Simulation summary

- anatase TiO2:Dy,H (1 Dy replacing Ti, 1 interstitial H, 8-formula-unit cell), minimum-energy configuration among those examined, symmetry P1, at zero applied stress: r²SCAN+rVV10 (remark: not checked against measurements; 4f levels left out) calculated band gap Eg 2.6 eV
- Sn-doped tetragonal Hf0.5Zr0.5O2 (P42/nmc) with 37.5% of the cation sites substituted, unstressed, disorder represented by a single Sn12Hf10Zr10O64 quasirandom cell: HSE06 on r²SCAN+rVV10 geometries (remark: not checked against measurements) calculated band gap Eg (counting any defect levels) 4.9 eV
- monoclinic (P21/c) ZrO2 with Sc on 6.25% of the cation sites and compensating vacancies on 1.56% of the O sites, stress-free, one quasi-random Zr30Sc2O63 cell: r2SCAN meta-GGA (remark: not checked against measurements) calculated band gap Eg (counting any defect levels) 3.9 eV
- Ruddlesden-Popper Sr3Ti2O7 with Ti-site Zr substitution (x = 1/2 per formula unit), stress-free C2 structure: r²SCAN+rVV10 (remark: not checked against measurements) calculated band gap Eg 2.4 eV
- R-type H-MoTe2 homobilayer with AbA BcB registry, -2% equibiaxial strain, bottom-up stacking notation, uppercase anions: DFT-LDA (remark: not checked against measurements) calculated band gap Eg 0.8 eV
- samarium-doped tetragonal Hf0.5Zr0.5O2 (space group P42/nmc) with Sm on 18.8% of its cation sites and compensating vacancies on 4.69% of its O sites, unstressed, disorder represented by a single Hf13Zr13Sm6O61 quasirandom cell: HSE06 hybrid DFT (remark: not checked against measurements; the tetragonal cell is distorted, and is tetragonal only on average; nearer to cubic than to tetragonal; 4f levels left out) calculated band gap Eg (counting any defect levels) 5.5 eV
- monoclinic Hf0.5Zr0.5O2 (P21/c) alloyed with Ge and Ti at 6.25% and 6.25% of the metal sites, respectively, unstressed, disorder represented by a single Hf14Zr14Ge2Ti2O64 quasirandom cell: GGA-PBEsol (remark: not checked against measurements) calculated band gap Eg (counting any defect levels) 3.0 eV
- rock salt GaN with Ca on 8.33% of the cation sites and Ge on 8.33% of the cation sites, stress-free, one quasi-random Ga40Ca4Ge4N48 cell: HSE06 on r²SCAN+rVV10 geometries (remark: this method missed its lab check) calculated band gap Eg (counting any defect levels) 2.2 eV
- monoclinic (P21/c) Hf0.5Zr0.5O2 where Y and Gd occupy 3.12% and 3.12% of the cation sites and compensating vacancies occupy 1.56% of the O sites, unstressed, disorder represented by a single Hf15Zr15YGdO63 quasirandom cell: HSE06 on r²SCAN+rVV10 geometries (remark: not checked against measurements; 4f levels left out) calculated band gap Eg (counting any defect levels) 5.3 eV
- planar-constrained hexagonal h-AlN with 8.33% of the cations replaced by In, εxx = εyy = -2% referred to the wurtzite phase's (0001) plane, one SQS realization, Al44In4N48: HSE06 on r²SCAN+rVV10 geometries (remark: this method missed its lab check) calculated band gap Eg (counting any defect levels) 4.4 eV
- monoclinic (P21/c) ZrO2 with S on 3.12% of the anion sites, Zr32O62S2 supercell, zero stress: r2SCAN meta-GGA (remark: not checked against measurements) calculated band gap Eg (counting any defect levels) 2.8 eV
- polar orthorhombic ZrO2 (space group 29) with a cation-site Si fraction of 6.25%, epitaxially strained to the (111) plane of the polar phase at 0% biaxial strain, in its own lowest-energy orientation, single Zr30Si2O64 SQS: GGA-PBEsol (remark: not checked against measurements) calculated band gap Eg (counting any defect levels) 3.8 eV
- rock salt AlN with Be on 12.5% of the cation sites and Si on 12.5% of the cation sites, stress-free, one quasi-random Al36Be6Si6N48 cell: HSE06 on r²SCAN+rVV10 geometries (remark: this method missed its lab check) calculated band gap Eg (counting any defect levels) 5.2 eV
- tetragonal (P42/nmc) Hf0.5Zr0.5O2 with Y on 6.25% of the cation sites and compensating vacancies on 1.56% of the O sites, clamped to the polar phase's (111) plane at +3% biaxial strain, in its own lowest orientation, one quasi-random Hf15Zr15Y2O63 cell: HSE06 on r²SCAN+rVV10 geometries (remark: not checked against measurements; the tetragonal cell is distorted, and is tetragonal only on average) calculated band gap Eg (counting any defect levels) 5.6 eV
- wurtzite ZnO alloyed with Mg at 66.7% of the cation sites, film orientation (0001), -2% biaxial strain, single quasi-random Mg32Zn16O48 supercell, lowest unconstrained path located for switching 48 formula units: HSE06 on r²SCAN+rVV10 geometries calculated band gap Eg (at the transition state) 4.2 eV
- antipolar orthorhombic Pbca ZrO2 with a barium cation fraction of 3.12% and a compensating oxygen-vacancy concentration of 1.56% of O sites, epitaxially strained to the (001) plane of the polar phase at +2% biaxial strain, in its own lowest-energy orientation, single Zr31BaO63 SQS: GGA-PBEsol (remark: not checked against measurements) calculated band gap Eg (counting any defect levels) 3.7 eV
- ZrO2 in the tetragonal P42/nmc phase with 6.25% indium and 6.25% tantalum substitution on the cation sublattice, unstressed, disorder represented by a single Zr28In2Ta2O64 quasirandom cell: HSE06 on r²SCAN+rVV10 geometries (remark: not checked against measurements) calculated band gap Eg (counting any defect levels) 5.5 eV
- polar orthorhombic (Pca21) HfO2 with Ca on 3.12% of the cation sites and compensating vacancies on 1.56% of the O sites, (111) film, -3% epitaxial strain, one Hf31CaO63 SQS supercell: HSE06 on r²SCAN+rVV10 geometries (remark: not checked against measurements) calculated band gap Eg (counting any defect levels) 5.3 eV
- cubic rocksalt (B1) AlN doped with germanium on 6.25% of the cation sites, charge-balanced by vacancies on 2.08% of the cation sites, unstressed, disorder represented by a single Al44Ge3N48 quasirandom cell: HSE06 on r²SCAN+rVV10 geometries (remark: this method missed its lab check) calculated band gap Eg (counting any defect levels) 4.6 eV
- Ruddlesden-Popper Sr2TiO4 with Ti-site Zr substitution (x = 2/4 per formula unit), most stable of the configurations tested, unstressed P21/c structure: DD-PBE0 on r²SCAN+rVV10 geometries (remark: not checked against measurements) calculated band gap Eg 4.6 eV
- antipolar orthorhombic Pbca ZrO2 with an aluminum cation fraction of 6.25% and a compensating oxygen-vacancy concentration of 1.56% of O sites, epitaxially strained to the (001) plane of the polar phase at -2% biaxial strain, in its own lowest-energy orientation, single Zr30Al2O63 SQS: r²SCAN+rVV10 (remark: not checked against measurements) calculated band gap Eg (counting any defect levels) 4.1 eV
- Pb-doped anatase TiO2 with 1 Pb substituting for Ti and 1 oxygen vacancy per 8 formula units, lowest-energy config. found, stress = 0, SG Cm: HSE06 on r²SCAN+rVV10 geometries (remark: not checked against measurements; the anatase cell is partly reconstructed) calculated band gap Eg 3.4 eV
- anatase TiO2 with 1 Sc for Ti and 1 P for Ti in 8 formula units, lowest arrangement found, stress-free, space group Cm: DD-PBE0 on r²SCAN+rVV10 geometries (remark: not checked against measurements) calculated band gap Eg 4.0 eV
- P42/nmc ZrO2 containing 6.25 cation% Gd, 3.12 cation% Ti and compensating vacancies on 1.56% of O sites, unstressed, disorder represented by a single Zr29Gd2TiO63 quasirandom cell: HSE06 on r²SCAN+rVV10 geometries (remark: not checked against measurements; 4f levels left out) calculated band gap Eg (counting any defect levels) 5.3 eV